The neutral As vacancy (V_As) (5-fold site) in La2Ir4GaAs3 (space group #115) (30-site supercell, all Δμ = 0 relative to the elemental phases) was studied in r2SCAN+SOC (remark: doubtful: it includes the strain energy of another functional's geometry), where its ΔE_f equals 3.02 eV.
The neutral Cu vacancy (V_Cu) (4-fold site) in La2PdCu3Al4 (space group #115) (40-site supercell, all Δμ = 0 relative to the elemental phases) was studied in r2SCAN, where its ΔE_f equals 0.85 eV.
The neutral Fe vacancy (V_Fe) (next to 3 Co and 5 Fe) in Fe6Co (space group #166) (Co-rich environment, 28 atoms per supercell) was studied in MACE-MPA-0 (machine-learned potential), where its ΔE_f equals 2.14 eV.
Within LDA, a neutral P-on-N antisite (P_N) (site 2 of 2) in Al6N2P3As (space group #8) (36-site supercell, all Δμ = 0 relative to the elemental phases) (remark: doubtful: it includes the strain energy of another functional's geometry) is found to have a ΔE_f of 1.85 eV.
A neutral Ge-on-Ag antisite in Y2AgGe2 (space group P4/mbm) (30-atom cell, from the pure elements) was studied in PET-OMat-S (machine-learned potential), where its ΔE_f equals -0.17 eV.
A neutral Pd-on-Sn antisite (Pd_Sn) in Pd5SnGe (space group #123) (28-site supercell, all Δμ = 0 relative to the elemental phases) was studied in PET-OMat-S (machine-learned potential), where its ΔE_f equals 1.68 eV.
The neutral Sn self-interstitial (Sn_i) in HfSn3S7Se (space group #160) (24-site supercell, all Δμ = 0 relative to the elemental phases) was studied in r2SCAN, where its ΔE_f equals 0.11 eV.
Within r2SCAN, the neutral Pd vacancy (V_Pd) (site 1 of 3) in Yb3Pd4 (space group #148) (Pd-rich environment, 28 atoms per supercell) is found to have a ΔE_f of 1.22 eV.